DFT results

1. Ba2LaTaO6 [R-3], hafnium on the barium site (Hf_{Ba}), substitution level 1/8: HSE06 hybrid DFT (remark: doubtful: it includes the strain energy of another functional's geometry) ΔE_sub 3.5 eV
2. CaNiAgGe [P4/nmm]: r2SCAN meta-GGA lattice constant a 3.967 angstrom, c 10.03 angstrom, density 5.879 g/cm^3, mean NN distance 2.636 angstrom, shortest interatomic distance d_min 2.340 angstrom
3. KTaN2 [I-42d]: r2SCAN meta-GGA hole effective mass mh* harmonically averaged over directions 0.968 m₀
4. Au3Cu2 [I4/mmm]: r²SCAN+rVV10 (remark: doubtful) N(E) within ~0.4 eV of EF 0.252 states/eV per atom
5. Pt2Pd5 [C2/m]: GGA-PBEsol N(E) within ~0.4 eV of EF 1.637 states/eV per atom
6. SrAgP [P63/mmc]: PET-OMAD-S+D3(BJ) (machine-learned potential) ΔHf -0.8 eV atom⁻¹
7. AgIn6Au5Sn3 [P1], gallium on the indium site (Ga_{In}) (site 1 of 6), substitution level 1/12: mBEEF N(E) within ~0.4 eV of EF 0.325 states/eV per atom
8. GaAl4N2P3 [I-4m2]: r²SCAN+D3(BJ) (remark: doubtful: the gap is so narrow that the bands may be inverted) me* 0.15 m₀